Computed values

Formula; Space group; Method; Absorption cross section per unit volume of a small sphere in water from 400 to 700 nm [μm²/μm³]; Absorption cross section per unit volume of a small sphere in water from 700 to 1350 nm [μm²/μm³]
Ti-Mo-Cr-Mn compound TiMoCrMn; F-43m; r2SCAN meta-GGA; 7.2; 3.9
neptunium nitride (Np2N); P-3m1; r2SCAN meta-GGA; 11; 5.2
titanium vanadium platinum carbide (Ti2VPtC); P4/mmm; r2SCAN meta-GGA; 11; 4.8
Y-Ir-Al compound YIr2Al9; I41/amd; r2SCAN meta-GGA; 12; 4.5
ordered Hf0.25Ti0.75; P63/mmc; r2SCAN meta-GGA; 13; 3.8
La-Y-Zr compound LaY2Zr; R3m; r2SCAN meta-GGA; 16; 4.9
Ta-Ni-Cu compound TaNi2Cu; I4/mmm; r2SCAN meta-GGA; 9.1; 3.9
vanadium tungsten boride (VW2B2); P4/mbm; r2SCAN meta-GGA; 13; 4.3